Computed values

According to r2SCAN, a (001) slab of Zr₆O₂N in Pnnm has an electron work function of 2.94 eV.